{"compound": "Y3GeTe2", "space_group": "C2/m", "method": "vdW-DF3-opt1", "remark": "doubtful: it includes the strain energy of another functional's geometry", "E_form [eV atom⁻¹]": -1.4}